Simulation summary

monoclinic HfO₂, Fᵢ-Hᵢ, μ_tot(q = +1) = 1 μB, μ_tot(q = 0) = 0 μB by HSE06 (remark: the host also self-traps holes; from an extrapolated curve; such barriers missed their lab check, and real ones can be far lower) -> classical capture barrier from the configuration-coordinate curves (hole capture at charge 0) 0.04 eV, Marcus capture barrier (hole capture at charge 0) 0.05 eV